Simulation summary

When La₃Ir₇Ga₂ (space group #166) is calculated with r²SCAN, the theoretical E_g^SOC is 0.00 eV.

When Sc₅Sn₄ (space group #193) is calculated with r²SCAN, the density of states at the Fermi level is 0.66 per eV per atom.

When Ba₂Pd₃InGa₄ (space group #115) is calculated with r²SCAN, the density of states at the Fermi level is 0.68 per eV per atom.

We ran r²SCAN on Sr₂GaSi (space group #11) and found that its L* is 71, its a* value is 5, its CIELAB b* (+ yellow, − blue) is -1 and its colour coordinate C* (CIELAB) is 5.